| crystal | symmetry | case | functional | remark | result |
|---|---|---|---|---|---|
| Cd₅SSe₃Te | R3m | at p = 4 GPa | PBEsol | - | lowest optical phonon at the zone centre (negative if imaginary) 14.83 cm⁻¹ |
| intermetallic VNb | Fd3̄m | in the TaNb lattice | HSE06 | doubtful | lowest optical phonon at the zone centre (negative if imaginary) 147.6 cm⁻¹ |
| BaCaAg4Sn4 | Cmmm | - | MACE-MPA-0 (machine-learned potential) | - | highest zone-centre vibration of the computed cell 163.9 cm⁻¹; energy of mixing from BaAg2Sn2 and CaAg2Sn2 in the I4/mmm structure 9.619 meV/atom |
| Hf₃S₃SeTe₂ | P31m | - | HSE06+D3(BJ) | - | bulk modulus 42 GPa |
| Na₂LiRhCl₆ (sodium lithium rhodium chloride) | R3 | -0.8% axial strain in the [0001] direction | MACE-MPA-0 (machine-learned potential) | - | volume 25 Å³/atom |
| K₂SbBr₅ | C2 | - | HSEsol | - | theoretical band gap 2.5 eV |
| intermetallic TaAu₃ | P6₃/mmc | in the TaRh₃ lattice | M11-L | doubtful: the average over energy may be far from the value at the Fermi level itself, and can even change the other way | density of states within about 0.2 eV of the Fermi level 0.718 states/eV per atom |
| Sr2RuGaN | P4/mmm | - | SevenNet-l3i5 (machine-learned potential) | - | volume 23 Å³/atom |
| Ga₂AlP₂Sb | Cm | - | PBEsol | - | transverse speed of sound in a polycrystal 3.142 km/s; elastic Debye temperature 366.8 K |
| Ti₂MoC₂Si | P3m1 | - | HSE03 | - | density of states within about 0.4 eV of the Fermi level 0.342 states/eV per atom |
| MgZn4S5 | R3m | - | HSE06 | - | electron effective mass 0.21 m_e |
| InAl2P3 | Imm2 | - | GFN1-xTB (tight binding) | - | volume 23 Å³/atom |
| Ca₂LaNbO₆ (calcium lanthanum niobium oxide) | I4/m | - | PBEsol | - | highest zone-centre vibration of the computed cell 797.0 cm⁻¹ |
| Ca₃Cu₂Zn₂P₄ (calcium copper zinc phosphide) | P3̄m1 | ε = -4.5% along [0001], all other strain components zero | PET-MAD-S 1.6 (machine-learned potential) | without LO-TO splitting | highest zone-center phonon 329 cm-1 |
| Al₂NP | P3m1 | - | PBEsol | - | formation energy -0.7 eV/atom |
| MgCd₃S₃Se | Cm | - | PBEsol | - | elastic Debye temperature 223.4 K |
| beta-MoB | Cmcm | -0.8% biaxial strain in the (001) plane | revTPSS | - | density of states within about 0.2 eV of the Fermi level 0.434 states/eV per atom; mean Fermi velocity 5.990 10⁵ m/s |
| intermetallic ScZn₄Al | F4̄3m | - | SevenNet-0 (machine-learned potential) | without LO-TO splitting | highest zone-center phonon 301 cm-1 |
| Cd₃In₃P₃Se₂S | Cm | at p = 0.5 GPa | SevenNet-l3i5 (machine-learned potential) | - | lowest optical phonon at the zone centre (negative if imaginary) 45.44 cm⁻¹ |
| SrCaMgPSb | Cmc2₁ | - | PBEsol | doubtful | static dielectric constant 16 |
| RuNO2F6 | Cmmm | at 1.5 GPa | r2SCAN+D3(BJ) | - | magnetic moment 0.3 μB/atom |
| CsK₂In₂I₅ (cesium potassium indium iodide) | C2/m | - | GW (G0W0@PBEsol) | - | theoretical band gap 3.3 eV |
| LaSc₃O₆ (lanthanum scandium oxide) | R3 | - | PBEsol | doubtful | hole mass (harmonic mean over directions) 2.123 m_e |
| Rb4AuI3 | Cmmm | at 4 GPa | HSE06 | - | theoretical smallest direct gap 3.991 eV |